Calculations on ZrTiSb<sub>2</sub>O in #12 with SevenNet-0 (machine-learned potential) (remark: doubtful: it relaxed to a cell whose proportions differ from the given one's by over 8%) yield a cell volume per atom of 21 Å³/atom.

Calculations on Zn<sub>3</sub>S<sub>2</sub>Se in #160 with Stillinger-Weber (force field) yield a cell volume per atom of 21 Å³/atom.

With PET-OMat-S (machine-learned potential), we obtain for Pb4SSe2Te in R3m (-1.5% biaxial strain in the (11-20) plane) a cell volume per atom of 30 Å³/atom.

With OFR2, we obtain for Nb<sub>6</sub>InBi in #200 a cell volume per atom of 19 Å³/atom.

With r²SCAN+D3(BJ), we obtain for Zr2PSe2 in C2/m a cell volume per atom of 22 Å³/atom.

Calculations on Mn<sub>4</sub>S<sub>3</sub>Te in #8 with DFT (PBEsol) (remark: not the ground state) yield a cell volume per atom of 23 Å³/atom.

Calculations on monoclinic Ga2Al2TeSSe4 in No. 6 with rVV10 yield a cell volume per atom of 24 Å³/atom.

With AM05, we obtain for CdLu2SiO6 in R-3 a cell volume per atom of 12 Å³/atom.

Calculations on I<sub>3</sub>F in #36 with PBEsol+D3(BJ) yield a cell volume per atom of 32 Å³/atom.

With DFT (PBEsol), we obtain for VRhZn in #129 a cell volume per atom of 13 Å³/atom.

Calculations on Ag2InGaBr4I4 in P1 with DFT (PBEsol) yield a cell volume per atom of 37 Å³/atom.

With MACE-MPA-0 (machine-learned potential), we obtain for Ca3Al in P-6m2 a cell volume per atom of 36 Å³/atom.